First-principles data

gaseous Mo(CO)5(SMe2), name: pentacarbonyl(dimethyl sulfide)molybdenum by ωB97X-D3(BJ) → largest C-Mo-S angle 179 degrees